Task: estimate the rev-vdW-DF2 result for atomic Br adsorbed on bare NiSi(010), in the setting Pnma, whose b is the shortest axis (0.89 adsorbates per nm²) (remark: may include a relaxation of the slab itself; the thin slab distorts; the surface is metastable, as it has a lower form).
Answer: shortest bond from adsorbate Br to surface Si 2.29 Å

Q: What does rev-vdW-DF2 give for SiBr$_{3}$I on Si-terminated tetragonal WSi$_{2}$(112) (remark: an adsorbate has partly split)?
A: The shortest bond from adsorbate Br to surface Si is 2.37 Å, the shortest bond from adsorbate I to surface Si is 2.56 Å, the longest Br-Si bond length within the adsorbate is 2.75 Å and the Si-I bond length within the adsorbate is 2.98 Å.